Calculated properties

We ran the study of doping limits (r2SCAN, against HSE06's band edges) on zinc tungsten nitride (Zn₃WN₄) (Pmn2₁, no. 31) and found that its n-type doping limit below the conduction-band bottom is 0.49 eV, its p-type doping limit above the valence-band top is 0.94 eV and its higher doping limit is 0.94 eV. We ran DFT (r2SCAN) on the (111) facet of lithium neodymium tin oxide (LiNdSn₂O₆) (Pmc2₁, no. 26) (remark: may be polar) and found that its surface energy is 1.40 J/m². When perovskite TlCrO₃ is calculated with r2SCAN+U+rVV10, the volume is 11.0 Å³ per atom. When the (113̄) facet of hafnium nickel silicide (HfNi₃Si₂) (C2/m, no. 12) is calculated with DFT (r2SCAN) (remark: on (11−3), with the saddle 0.87 eV below the gas), the barrier to splitting gaseous H2S in r2SCAN is 0.00 eV. We ran r2SCAN+rVV10 on indium tin sulfide (InSn₂S₄) (Cmmm, no. 65) and found that its net moment is 0.00 μB per atom. When BaMg₁₁Hg intermetallic (C2/m, no. 12) is calculated with r2SCAN+rVV10, the calculated band gap is 0.00 eV. When ZnBeO2 (Pna21) is calculated with G0W0 with spin-orbit coupling, the calculated band gap is 5.74 eV. When zirconium iron telluride (Zr₆FeTe₂) (P6̄2m, no. 189) is calculated with DFT (r2SCAN), the density is 7.42 g/cm³, the energy above competing phases is -7 meV/atom, the cohesive energy is 5.36 eV/atom and the states at Fermi level is 0.59 per eV per atom.